{"formula": "In3Pt2NiSc3", "sg": "P-62m, No. 189", "xc": "DFT-r2SCAN", "median phonon energy weighted by contribution to the resistivity at 77 K [meV]": 9.4}
{"formula": "SnZn5Nd2", "sg": "Cmcm, No. 63", "xc": "DFT-r2SCAN", "median phonon energy weighted by contribution to the resistivity at 77 K [meV]": 10}